full-Heusler FeCo2Ge, Pb substitutional on Co (Pb_Co), 1 out of 16; DFT-r2SCAN; density of electronic states g(E) within roughly 0.4 eV on either side of the Fermi level 0.487 states/eV per atom; degree of spin polarisation around EF -43.67 %; net spin magnetic moment per cell 48.61 μB; highest spin moment of any atom 3.206 μB
trigonal GeBi4STe6 (P-3m1, no. 164), Sn substitutional on Bi (Sn_Bi) (next to 6 Te), 1 out of 12; DFT-HSE06 (remark: doubtful: it includes the strain energy of another functional's geometry); ΔE_sub 0.35 eV
rhombohedral InGa5Sb6 (indium gallium antimonide) (R3, no. 146), neutral antisite In on the Ga sublattice (In_Ga) (site 2 of 3), relative to the pure elements, supercell of 24 atoms; DFT-HSE06 (remark: doubtful: it includes the strain energy of another functional's geometry); formation energy 0.19 eV
CaAgBi (Cmc21), neutral Cu interstitial, 24-atom cell; DFT-r2SCAN; maximum change in position of a host atom 2.056 angstrom
rock-salt CdS; BLYP; calculated highest occupied to lowest unoccupied eigenvalue gap 0.178 eV
hexagonal KS (potassium sulfide) (P-62m, no. 189), P substitutional on S (P_S) (site 1 of 2), 1 out of 18; rSCAN; net spin magnetic moment per cell 1 μB; highest spin moment of any atom 0.241 μB
Mg2Pd3Cu3 (Pmmm), Zn substituting for Cu (next to 4 Cu, 4 Mg and 4 Pd), 1 in 12; DFT-r2SCAN; density of electronic states g(E) within roughly 0.4 eV on either side of the Fermi level 0.228 states/eV per atom
TaNb2Ge6 (C222), Bi substituting for Ge (next to 5 Ge, 2 Nb and 3 Ta), 16.7% Bi; DFT (LDA); density of electronic states g(E) within roughly 0.4 eV on either side of the Fermi level 0.403 states/eV per atom